## low-density a-InGaZnO4 (ρ = 4.75 g/cm³), O atom (bonded to 3 In at 2.08 to 2.11 Å), defect-free, quenched sample 6
r²SCAN with semicore states results
remark: such values missed their lab check; a learned potential made the glass
C_Q(¹⁷O): 4.30 MHz

## amorphous In-Ga-Zn-O (In:Ga:Zn = 1:1:2), O atom (bonded to 1 In, 1 Ga and 2 Zn; to 1 In, 1 Ga and 1 Zn without the defect; 3.52 Å from the defect) at an O vacancy (charge +2; the missing O was bonded to 1 In and 3 Zn; nearest metals Zn at 2.0 Å, Zn at 2.0 Å, Zn at 2.3 Å, In at 2.4 Å and In at 3.3 Å)
HSE06 on r²SCAN geometries results
remark: such values missed their lab check; a learned potential made the glass; includes a lasting rearrangement of the glass
C_Q(¹⁷O): 3.64 MHz

## amorphous In-Ga-Zn-O (In:Ga:Zn = 3:2:1), O atom (bonded to 3 In and 1 Ga; 3.38 Å from the defect) at an O vacancy holding one H (charge +1; as H on metal; the missing O was bonded to 2 In and 2 Ga; nearest metals In at 2.0 Å, Ga at 2.3 Å, In at 2.3 Å, Ga at 2.4 Å and In at 2.9 Å)
r2SCAN results
remark: such values missed their lab check; a learned potential made the glass; the sign means little, as η is near 1
C_Q(¹⁷O): -2.80 MHz
EFG tensor asymmetry: 0.95